Cd3Al2Pb3C2 in P-6m2, at 3 GPa by DFT-r2SCAN => cell volume per atom 22.0 Å³/atom
PbCd5S3Se3 in Cm, +2.25% shear strain between [100] and [010] by HSE06@PBE => calculated lowest direct band-gap energy E_dir 2.070 eV
Mg3GaAlO6 in R3m, rhombohedral by DFT-PBE => formation energy from the elements -2.44 eV/atom
TiPdSi2 in P4/mmm, tetragonal by DFT-PBEsol => min. optical phonon freq. at Γ (imag. as negative) 87.32 cm-1
ordered AlP0.75As0.25 in Amm2, orthorhombic, [010] axis strained uniaxially by +1.2% by DFT-PBEsol (remark: without LO-TO splitting) => maximum zone-center phonon frequency (no LO-TO splitting) 423 cm-1
Sr3Ti2SnO9 in P4/mmm, tetragonal, +3% equibiaxial strain in (001) by DFT-PBE => E_strained − E_unstrained 21.07 meV per atom, mean in-plane stress (negative in compression) 8.525 GPa
TiNbVN3 in Imm2, orthorhombic by DFT (LDA) => DOS within ~0.2 eV of E_F 0.549 states/eV per atom
Bi2FeAlO6 in R3, -0.5% uniaxial strain along [0001] by DFT-PBEsol (remark: not the ground state) => highest spin magnetic moment among all atomic sites 3.950 μ_B, E_strained − E_unstrained 0.203 meV per atom, uniaxial tensile stress (negative in compression) -0.777 GPa
ordered BiBr1.5I1.5, nanosheet, +4.8% in-plane uniaxial strain perpendicular to the shortest lattice vector, other dimensions fixed by PW91 (remark: doubtful) => IP 6.87 eV
NaBiZr2O6 in P4/mmm by WC => cell volume per atom 13.9 Å³/atom
BSb (boron antimonide), nanosheet by DFT-r2SCAN => workfunction 3.97 eV
HfCd2 in P63/mmc by SevenNet-l3i5 (machine-learned potential) => bulk modulus 89 GPa